{"compound": "thortveitite-type In₂Si₂O₇", "system": "(001) plane strained biaxially by -1%", "method": "DFT-PBEsol", "energy relative to the unstrained cell [meV/atom]": 1.740, "mean in-plane stress, positive in tension [GPa]": -2.112}
{"compound": "AuRb", "space_group": "Pm-3m", "system": "(001)-plane biaxial strain: -4.5%, cell clamped out of plane", "method": "MACE-MPA-0 (machine-learned potential)", "energy relative to the unstrained cell [meV/atom]": 14.36, "mean in-plane stress, positive in tension [GPa]": -1.566}
{"compound": "rhombohedral Ni3Se2", "space_group": "R32", "system": "-1.5% biaxial strain in the (0001) plane", "method": "CHGNet 0.3.0 (machine-learned potential)", "energy relative to the unstrained cell [meV/atom]": 2.563, "mean in-plane stress, positive in tension [GPa]": -1.744}
{"compound": "SnGe₂Si₃N₈", "space_group": "C2/m", "system": "+3.6% uniaxial deformation along [100], cell otherwise fixed", "method": "DFT-PBEsol", "energy relative to the unstrained cell [meV/atom]": 19.17, "uniaxial stress, positive in tension [GPa]": 17.08}
{"compound": "GaInAs₂", "space_group": "Cm", "system": "-1.2% uniaxial deformation along [100]", "method": "MACE-MPA-0 (machine-learned potential)", "energy relative to the unstrained cell [meV/atom]": 0.789, "uniaxial stress, positive in tension [GPa]": -0.776}
{"compound": "wurtzite LiF", "system": "(0001)-plane biaxial strain: +2%, cell clamped out of plane", "method": "PET-OMAD-S (machine-learned potential)", "energy relative to the unstrained cell [meV/atom]": 2.954, "mean in-plane stress, positive in tension [GPa]": 2.251}
{"compound": "Sn4Se5S3", "space_group": "Cm", "system": "-1% biaxial strain in the (010) plane", "method": "PET-MAD-S 1.6 (machine-learned potential)", "energy relative to the unstrained cell [meV/atom]": 1.511, "mean in-plane stress, positive in tension [GPa]": -0.919}
{"compound": "wurtzite MgO", "space_group": "P6₃mc", "system": "(11-20) plane strained biaxially by +3%", "method": "PET-OMat-S (machine-learned potential)", "energy relative to the unstrained cell [meV/atom]": 11.82, "mean in-plane stress, positive in tension [GPa]": 5.349}
{"compound": "HgNdMgNa", "space_group": "F-43m", "system": "+1% uniaxial deformation along [001]", "method": "SevenNet-l3i5 (machine-learned potential)", "remark": "not the ground state", "energy relative to the unstrained cell [meV/atom]": 0.001, "uniaxial stress, positive in tension [GPa]": 0.000}
{"compound": "WMoNb₂S₈", "system": "two-dimensional crystal, in-plane strain: -0.5%, biaxial", "method": "DFT-PBE", "energy relative to the unstrained cell [meV/atom]": 0.748, "mean in-plane stress, positive in tension [N/m]": -0.774}
{"compound": "2H-SiC", "system": "(0001) plane strained biaxially by -0.5%", "method": "PET-OMat-S+D3(BJ) (machine-learned potential)", "energy relative to the unstrained cell [meV/atom]": 1.006, "mean in-plane stress, positive in tension [GPa]": -3.175}
{"compound": "HfIr2NiSi4", "space_group": "Pm", "system": "+0.8% biaxial strain in the (010) plane", "method": "PET-MAD-S 1.6 (machine-learned potential)", "energy relative to the unstrained cell [meV/atom]": 1.311, "mean in-plane stress, positive in tension [GPa]": 1.813}
{"compound": "Al₃GaO₆", "space_group": "R3", "system": "-2% uniaxial deformation along [0001]", "method": "WC", "remark": "doubtful: it includes the strain energy of another functional's geometry", "energy relative to the unstrained cell [meV/atom]": 1.957}
{"compound": "GaIn₇As₆Sb₂", "space_group": "Pm", "system": "(100) plane strained biaxially by -0.8%", "method": "DFT-PBEsol", "energy relative to the unstrained cell [meV/atom]": 1.184, "mean in-plane stress, positive in tension [GPa]": -0.800}
{"compound": "CuLiBr₂", "system": "two-dimensional crystal, uniaxially strained in-plane by +1%, normal to a shortest lattice vector", "method": "DFT (LDA)", "energy relative to the unstrained cell [meV/atom]": 0.083, "uniaxial stress, positive in tension [N/m]": 0.214}
{"compound": "AuCu3-type In₃Sc", "system": "(001) plane strained biaxially by -1%", "method": "PET-MAD-S 1.6 (machine-learned potential)", "energy relative to the unstrained cell [meV/atom]": 1.235, "mean in-plane stress, positive in tension [GPa]": -0.884}